Pb3SnTe4 [No. 123] / r²SCAN / heat of formation: -0.4 eV/atom